DFT results

Calculations on the (110) surface of HfIrCoIn (#216) (slab thickness = 9.0 Å) with GGA-PBEsol yield a work function of 4.30 eV.
With optB88-vdW, we obtain for neutral tellurium on the selenium site (TeSe) (site 2 of 2) in Cu$_{3}$Ga$_{3}$Se$_{2}$Te$_{4}$ (#9) (24-atom cell, chemical potentials of the pure elements) (remark: doubtful: it includes the strain energy of another functional's geometry) a formation energy of 0.70 eV.
Calculations on the (010) surface of Cs2PbSbH (P21/m) (13.9 Å film) with r2SCAN+rVV10 (remark: doubtful: the gap is so narrow that the bands may be crossed or inverted) yield a computed band gap of 0.06 eV.
With HISS, we obtain for selenium incorporated on the bromine sublattice (SeBr) in WCl$_{3}$Br (#12) (site fraction 1/6) a computed gap between filled and empty levels of 1.218 eV and a largest spin moment on one atom of 0.780 μB.
Calculations on magnesium incorporated on the scandium sublattice (MgSc) (site 4 of 4) in Sc$_{4}$GaAl$_{3}$N$_{8}$ (#8) (site fraction 1/8) with r²SCAN yield a lattice constant a of 11.28 Å, a lattice constant b of 3.349 Å, a lattice constant c of 11.33 Å, a mean distance from the doped site to its 4 nearest neighbours of 2.078 Å and a change in volume per atom of -1.007 %.
With DFT-LDA, we obtain for the (100) surface of IrRhGe$_{4}$ (#141) (slab thickness = 8.3 Å) a density of states within about 0.2 eV of the Fermi level of 0.539 states/eV per atom.
Calculations on Ti$_{4}$MoAl$_{3}$ (#8) with r2SCAN+D3(BJ)-ATM yield a density of states within about 0.4 eV of the Fermi level of 0.767 states/eV per atom.
With PET-OMAD-S (machine-learned potential), we obtain for Zn substituting for Al in Hf2Cr3Al (R-3m) (1 in 4) a substitution energy of 0.48 eV.